- Mg₂RhAu (space group #123), neutral Mg-on-Rh antisite defect, periodic cell with 32 atoms: r²SCAN density of electronic states g(E) within roughly 0.4 eV on either side of the Fermi level 0.291 states/eV per atom